Calculated properties

cubic Y₂O₃ in Ia3̄, Fe at the Y position, charge +1, spin 2, on the Y site with 6 O at a mean 2.28 Å, about Ci symmetry, nucleus: Y with 6 O at 2.25 to 2.43 Å, 3.48 Å from the atom with the most spin, mean of 2 alike by DD-PBE0 on HSE06 geometries (remark: hardly checked against measurements for such a metal; the isotropic part lacks core polarization) => ⁸⁹Y isotropic hyperfine coupling constant -0.93 MHz, anisotropic ⁸⁹Y hyperfine parameter b (A∥ = a + 2b) -0.15 MHz